First-principles data

r2SCAN predicts that cubic Rb3CoH6 in Fm-3m, No. 225 has an effective mass of electrons of 0.73 m₀.